We ran PBEsol+DMFT at 600 K with a fixed double counting, paramagnetic on FeBeB (Cmcm) and found that its Eg (DMFT, paramagnetic) is 0.0 eV, its DMFT mass renormalization is 1.97, its DMFT Sommerfeld coefficient per mole of formula units is 11.7 mJ/(mol K²), its largest instantaneous local magnetic moment along one axis from DMFT is 1.72 μB and its long-time local moment from DMFT is 0.55 μB. We ran r2SCAN+DMFT at 600 K with a fixed double counting, paramagnetic on Fe7Ga (I4/mmm, No. 139) and found that its Eg (DMFT, paramagnetic) is 0.0 eV, its largest instantaneous local magnetic moment along one axis from DMFT is 2.60 μB and its long-time local moment from DMFT is 2.31 μB. We ran r2SCAN+DMFT at 600 K with a fixed double counting, paramagnetic on schreibersite (Fe3P) and found that its Eg (DMFT, paramagnetic) is 0.0 eV, its largest instantaneous local magnetic moment along one axis from DMFT is 2.11 μB and its largest long-lived local moment along one axis in paramagnetic DMFT is 1.25 μB. When HfCoGa (P-62m, No. 189) is calculated with PBEsol+DMFT at 600 K with a fixed double counting, paramagnetic, the Eg (DMFT, paramagnetic) is 0.0 eV, the DMFT mass renormalization is 1.28, the DMFT Sommerfeld coefficient per mole of formula units is 6.7 mJ/(mol K²), the largest instantaneous local magnetic moment along one axis from DMFT is 1.44 μB and the largest long-lived local moment along one axis in paramagnetic DMFT is 0.29 μB. When TiTa5C3 (C2/m, No. 12) is calculated with r2SCAN+DMFT at 600 K with a fixed double counting, paramagnetic, the Eg (DMFT, paramagnetic) is 0.0 eV, the DMFT mass renormalization is 1.03 and the equal-time local moment from DMFT is 1.536 μB. When Heusler Ni2MnIn is calculated with r2SCAN+DMFT at 600 K with a fixed double counting, paramagnetic, the Eg (DMFT, paramagnetic) is 0.0 eV, the largest instantaneous local magnetic moment along one axis from DMFT is 3.77 μB and the largest long-lived local moment along one axis in paramagnetic DMFT is 3.63 μB. We ran r2SCAN+DMFT at 600 K with a fixed double counting, paramagnetic on Pr5Co19B6 (P6/mmm, No. 191) (remark: 4f levels left out; 4f moments left out) and found that its Eg (DMFT, paramagnetic) is 0.0 eV, its equal-time local moment from DMFT is 1.607 μB and its long-time local moment from DMFT is 0.91 μB. We ran PBEsol+DMFT at 600 K with a fixed double counting, paramagnetic on Hf4Ni3As8 (P-4m2, No. 115) and found that its Eg (DMFT, paramagnetic) is 0.0 eV, its DMFT mass renormalization is 1.08, its DMFT Sommerfeld coefficient per mole of formula units is 9.5 mJ/(mol K²), its largest instantaneous local magnetic moment along one axis from DMFT is 0.97 μB and its largest long-lived local moment along one axis in paramagnetic DMFT is 0.04 μB.